a-Al2O3 (7.2 OH/nm²), H2O adsorbed on a full inhibitor layer of acetic acid (bound by AcOH + OH* → C2H3O2* + H2O; 5.4 per nm²), A = 1.11 nm² per cell / transition-state theory on optB88-vdW//r2SCAN+rVV10 (remark: r2SCAN+rVV10 missed its lab check on layers' densities and losses; one patch of a glass that a learned potential made; the slab has a lower form) / Arrhenius E_des for intact molecular desorption at 250 °C: 0.88 eV / 150 °C rate constant for desorption as the intact molecule, as log10(k/s⁻¹): 6.8 / 250 °C rate constant for desorption as the intact molecule, as log10(k/s⁻¹): 8.9 / 350 °C rate constant for desorption as the intact molecule, as log10(k/s⁻¹): 10.2 / 450 °C rate constant for desorption as the intact molecule, as log10(k/s⁻¹): 11.2
bond cleavage in CH3CH(CH3)OH* yielding CH3CH(CH2)OH* and H* on the (0001) facet of Ru after preadsorption of 1.9 C5H4Et per nm², in-plane cell area 1.59 nm² / rev-vdW-DF2 (remark: this method missed its lab check on clean surfaces' barriers; the clean surface's cell may differ in width) / change in apparent activation energy relative to the clean surface, both measured from the gas phase: 0.42 eV